Computed values

r²SCAN+rVV10 run on bare Cu(111) surface, reaction [C4H9S]* + AlEt3 → Et* + [C4H9S]AlEt2 (AlEt3 = triethylaluminium) at a full inhibitor layer of butanethiol (bound by BuSH → C4H9S* + ½ H2; 6.1 per nm²), cell footprint 1.48 nm² (remark: a surface atom is drawn up, over an unknown barrier; an inhibitor lifts off the surface, over an unknown barrier; an unconfirmed saddle) finished: Bader charge of the reacting Cu atom at the transition state = 0.46 e, Bader charge of the reacting S atom at the transition state = -0.80 e, Bader charge of the reacting Al atom at the transition state = 2.33 e, Bader charge of the reacting C atom at the transition state = -0.60 e
transition-state theory on ωB97M-V//r²SCAN+rVV10 run on amorphous HfO2 with 6.7 OH per nm², reaction [C4H9S]* + HfCpCl3 → Cl* + [C4H9S]Hf(C5H5)Cl2 (HfCpCl3 = trichloro(cyclopentadienyl)hafnium) at a full inhibitor layer of butanethiol (bound by BuSH + OH* → C4H9S* + H2O; 3.3 per nm²), less one molecule per cell,, 1.19 nm² cell, gas at 10 Pa (remark: not checked against measurements; an unconfirmed saddle; one patch of a glass that a learned potential made; with estimated vibrations) finished: log10 of the rate constant of the reaction from the adsorbed state in s⁻¹ (250 °C) = -1.2
transition-state theory on rev-vdW-DF2//r²SCAN+rVV10 run on bare W(110) surface, reaction CHO2* + H2O → HCOOH + OH* at a full inhibitor layer of HCOOH (bound by HCOOH → CHO2* + ½ H2; 7.4 per nm²), 1.48 nm² supercell, gas pressure 10 Pa (remark: r2SCAN+rVV10 missed its lab check on layers' densities and losses; the loss may only thin the layer) finished: log10 of the net rate per site in s⁻¹, ignoring competing reactions (150 °C) = -7.2, log10 of the net rate per site in s⁻¹, ignoring competing reactions (250 °C) = -4.5, log10 of the net rate per site in s⁻¹, ignoring competing reactions (350 °C) = -2.8, log10 of the net rate per site in s⁻¹, ignoring competing reactions (450 °C) = -1.5
transition-state theory on rev-vdW-DF2//r²SCAN+rVV10 run on TiN (100), bare, reaction [C4H9S]* + ZnEt2 → Et* + [C4H9S]ZnEt (ZnEt2 = diethylzinc) at a full inhibitor layer of butanethiol (bound by BuSH → C4H9S* + ½ H2; 5.6 per nm²), less one molecule per cell,, 1.78 nm² supercell, gas pressure 10 Pa (remark: not checked against measurements; the reference layer relaxed to a lower form; with estimated vibrations) finished: Arrhenius activation energy of the reaction from the adsorbed state (250 °C) = 0.99 eV, log10 of the rate constant of the reaction from the adsorbed state in s⁻¹ (250 °C) = 3.7, log10 of the reverse rate constant in s⁻¹ (250 °C) = 11.4, Arrhenius activation energy of desorption of the gaseous product (250 °C) = 0.60 eV, log10 of the rate constant of desorption of the gaseous product in s⁻¹ (250 °C) = 11.6, log10 of the reaction probability per collision (250 °C) = -10.4
optB88-vdW//r²SCAN+rVV10 run on amorphous SiO2 functionalized with 4.1 Si-CH3 groups per square nanometer, reaction Ru(PhEt)(Et-chd) → Ru(PhEt)* + Et-chd (Ru(PhEt)(Et-chd) = (1-ethyl-1,4-cyclohexadiene)(ethylbenzene)ruthenium), cell footprint 1.45 nm² (remark: r2SCAN+rVV10 missed its lab check on barriers; a lower path may exist; from a constrained structure, not a true saddle; may include the release of crowding strain; one patch of a glass that a learned potential made; the slab may have a lower form) finished: activation barrier (from the adsorbed state) = 2.85 eV, transition-state energy (relative to the separated reactants) = 1.85 eV
transition-state theory on rev-vdW-DF2//r²SCAN+rVV10 run on bare Ru(0001) surface, tricarbonyl(trimethylenemethane)ruthenium adsorbed on a full inhibitor layer of butylamine (bound by BuNH2 → C4H10N* + ½ H2; 2.5 per nm²), 1.57 nm² supercell, gas pressure 10 Pa (remark: not checked against measurements; it binds more strongly between the inhibitors; with estimated vibrations) finished: log10 of the equilibrium fractional coverage by the intact molecule, ignoring reactions (250 °C) = -9.4